Within DFT (r2SCAN), the GaSn2Sb (110) surface (I-42d) (4.5 Å thick layer) is found to have a mean distance to the nearest neighbour of 2.867 Å, a distance between the film's outermost nuclei of 3.025 Å and a shortest distance between two atoms of 2.778 Å.
Within DFT (PBEsol), a (001) slab of NiCu (t_film ≈ 8 Å, surface ∥ parent {10-11}_hex, Ag replacing the outermost Cu) is found to have a mean distance to the nearest neighbour of 2.427 Å, a height between the outermost atoms of 7.585 Å and a distance from a replaced site to the nearest atom of the rest of the film of 2.580 Å.
The (110) surface of LiAuS2 (C2/m) (12.6 Å film) was studied in hybrid DFT (HSE06), where its mean distance to the nearest neighbour equals 2.281 Å, its distance between the film's outermost nuclei equals 12.03 Å and its shortest distance between two atoms equals 2.158 Å.
The (100) surface of Au2CuIn (I4/mmm) (8.3 Å film) was studied in DFT (r2SCAN), where its mean distance to the nearest neighbour equals 2.735 Å, its distance between the film's outermost nuclei equals 7.289 Å and its shortest distance between two atoms equals 2.672 Å.
A freestanding sheet of Mg2VI6 (P-31m) (layer count 1) was studied in HSE06+D3, where its mean distance to the nearest neighbour equals 2.874 Å, its height between the outermost atoms equals 3.288 Å and its lattice constant a equals 7.153 Å.
Within DFT (r2SCAN), the Sc8Hf2Zr (001) surface (P-1) (13.7 Å thick layer) is found to have a mean distance to the nearest neighbour of 3.088 Å, a distance between the film's outermost nuclei of 12.97 Å and a shortest distance between two atoms of 2.970 Å.
Within DFT (PBEsol), a (101) slab of RuCo4Al5 (≈11-Å-thick layer, film plane {510} in the underlying cubic frame, outermost Al exchanged for Ti) is found to have a mean distance to the nearest neighbour of 2.417 Å, a height between the outermost atoms of 10.71 Å and a distance from a replaced site to the nearest atom of the rest of the film of 2.305 Å.
Within hybrid DFT (HSE06), the BiGaSe3 (001) surface (P2_1/m) (20.0 Å thick layer) is found to have a mean distance to the nearest neighbour of 2.534 Å, a distance between the film's outermost nuclei of 18.28 Å and a shortest distance between two atoms of 2.331 Å.
the Ag2CuSnSe4 (100) surface (I-42m) (14.2 Å thick layer) was studied in DFT (r2SCAN), where its mean distance to the nearest neighbour equals 2.482 Å, its distance between the film's outermost nuclei equals 14.28 Å and its shortest distance between two atoms equals 2.388 Å.
Within DFT (r2SCAN), the Ba2GaSnAs (100) surface (P2_1/m) (7.5 Å thick layer) is found to have a mean distance to the nearest neighbour of 2.817 Å, a distance between the film's outermost nuclei of 5.396 Å and a shortest distance between two atoms of 2.407 Å.
Within DFT (r2SCAN), the ZrNb2CN2 (10-10) surface (P-3m1) (10.9 Å thick layer) is found to have a mean distance to the nearest neighbour of 2.119 Å, a distance between the film's outermost nuclei of 9.635 Å and a shortest distance between two atoms of 2.005 Å.
Within DFT (r2SCAN), the (10-10) surface of Mg3PdAl3Ge2 (P-62m) (17.5 Å film) is found to have a mean distance to the nearest neighbour of 2.624 Å, a distance between the film's outermost nuclei of 16.09 Å and a shortest distance between two atoms of 2.528 Å.
Within hybrid DFT (HSE06), the Zn2OS (110) surface (I-42d) (7.0 Å thick layer) is found to have a mean distance to the nearest neighbour of 2.006 Å, a distance between the film's outermost nuclei of 5.839 Å and a shortest distance between two atoms of 1.862 Å.
the HfTiZnGa (100) surface (I-4m2) (8.2 Å thick layer) was studied in DFT (r2SCAN), where its mean distance to the nearest neighbour equals 2.779 Å, its distance between the film's outermost nuclei equals 6.288 Å and its shortest distance between two atoms equals 2.741 Å.
Within DFT (r2SCAN), the NbPt2Pd6 (001) surface (C2/m) (17.7 Å thick layer) is found to have a mean distance to the nearest neighbour of 2.723 Å, a distance between the film's outermost nuclei of 15.71 Å and a shortest distance between two atoms of 2.683 Å.
A (110) film of Sc2ZrZn (about 9 Å thick (on the ordered crystal's own axes), with Al for the outermost Sc) was studied in DFT (PBEsol), where its mean distance to the nearest neighbour equals 2.823 Å, its height between the outermost atoms equals 6.888 Å and its distance from a replaced site to the nearest atom of the rest of the film equals 2.740 Å.
the Pt2Ni8Ga (001) surface (C2/m) (10.9 Å thick layer) was studied in DFT (r2SCAN), where its mean distance to the nearest neighbour equals 2.454 Å, its distance between the film's outermost nuclei equals 10.03 Å and its shortest distance between two atoms equals 2.393 Å.
the L21 MnPd2In (110) surface (8.9 Å thick layer) was studied in DFT (r2SCAN), where its mean distance to the nearest neighbour equals 2.698 Å, its distance between the film's outermost nuclei equals 7.143 Å and its shortest distance between two atoms equals 2.643 Å.
A (11-20) slab of TaMo2C (around 8 Å in thickness, indices relative to the ordered structure's axes, outermost Mo exchanged for W) was studied in DFT (PBEsol), where its mean distance to the nearest neighbour equals 2.225 Å, its height between the outermost atoms equals 6.366 Å and its distance from a replaced site to the nearest atom of the rest of the film equals 2.015 Å.
the ScPdAuZn (110) surface (F-43m) (11.3 Å thick layer) was studied in DFT (r2SCAN), where its mean distance to the nearest neighbour equals 2.717 Å, its distance between the film's outermost nuclei equals 9.113 Å and its shortest distance between two atoms equals 2.635 Å.
A (001) slab of Ta4Mo (≈8-Å-thick layer, film plane {100} in the underlying cubic frame, outermost Ta exchanged for Zr) was studied in DFT (PBEsol), where its mean distance to the nearest neighbour equals 2.832 Å, its height between the outermost atoms equals 6.779 Å and its distance from a replaced site to the nearest atom of the rest of the film equals 2.927 Å.
Within hybrid DFT (HSE06), the Rb2PdN2O4Cl2 (100) surface (Cmce) (7.6 Å thick layer) is found to have a mean distance to the nearest neighbour of 1.811 Å, a distance between the film's outermost nuclei of 5.254 Å and a shortest distance between two atoms of 1.223 Å.
the Ti2NbAl3 (010) surface (Cmmm) (11.9 Å thick layer) was studied in DFT (r2SCAN), where its mean distance to the nearest neighbour equals 2.793 Å, its distance between the film's outermost nuclei equals 9.952 Å and its shortest distance between two atoms equals 2.776 Å.
Within DFT (r2SCAN), the Pt4AuCu (110) surface (P4/mmm) (9.8 Å thick layer) is found to have a mean distance to the nearest neighbour of 2.690 Å, a distance between the film's outermost nuclei of 8.222 Å and a shortest distance between two atoms of 2.604 Å.
Within hybrid DFT (HSE06), the Ca2MnO4 (010) surface (Pbam) (4.6 Å thick layer) is found to have a mean distance to the nearest neighbour of 1.978 Å, a distance between the film's outermost nuclei of 3.318 Å and a shortest distance between two atoms of 1.872 Å.
A (11-20) slab of IrRhNi2Al4 (≈8-Å-thick layer, film plane {110} in the underlying cubic frame, outermost Al exchanged for Co) was studied in DFT (PBEsol), where its mean distance to the nearest neighbour equals 2.437 Å, its height between the outermost atoms equals 6.031 Å and its distance from a replaced site to the nearest atom of the rest of the film equals 2.439 Å.
the SrRhAuGa2 (110) surface (P4/nmm) (4.4 Å thick layer) was studied in DFT (r2SCAN), where its mean distance to the nearest neighbour equals 2.615 Å, its distance between the film's outermost nuclei equals 2.634 Å and its shortest distance between two atoms equals 2.452 Å.
Within DFT (r2SCAN), the NaCrSe2 (11-20) surface (R3m) (9.3 Å thick layer) is found to have a mean distance to the nearest neighbour of 2.570 Å, a distance between the film's outermost nuclei of 7.806 Å and a shortest distance between two atoms of 2.409 Å.
Within DFT (r2SCAN), the HfGa2-type TiAl2 (001) surface (6.0 Å thick layer) is found to have a mean distance to the nearest neighbour of 2.733 Å, a distance between the film's outermost nuclei of 4.154 Å and a shortest distance between two atoms of 2.698 Å.
the LiCeCu2P2 (11-20) surface (P-3m1) (7.9 Å thick layer) was studied in DFT (PBEsol), where its mean distance to the nearest neighbour equals 2.426 Å, its distance between the film's outermost nuclei equals 6.058 Å and its shortest distance between two atoms equals 2.303 Å.
the K2Pd2CoS4 (110) surface (Fmmm) (5.3 Å thick layer) was studied in DFT (r2SCAN), where its mean distance to the nearest neighbour equals 2.440 Å, its distance between the film's outermost nuclei equals 5.951 Å and its shortest distance between two atoms equals 2.230 Å.
Within DFT (r2SCAN), the Ba3LaO4 (010) surface (C2/m) (9.4 Å thick layer) is found to have a mean distance to the nearest neighbour of 2.448 Å, a distance between the film's outermost nuclei of 8.006 Å and a shortest distance between two atoms of 2.268 Å.